Calculated properties

r2SCAN+rVV10 predicts that the reaction Co(C5H5)* + H2 → CoH* + CpH on amorphous Al2O3 with 7.2 OH per nm², carrying the product of O-H* + CoCp2 → O-Co(C5H5)* + CpH (1.11 nm² cell) (remark: its electronic state is in doubt; one patch of a glass that a learned potential made; the precursor's own reaction is doubtful; the reference surface isn't in its lowest form; the reference surface relaxed to a lower form; the slab has a lower form; the surface rearranged as it relaxed) has a length of the new Co-H bond in the product of 1.57 Å.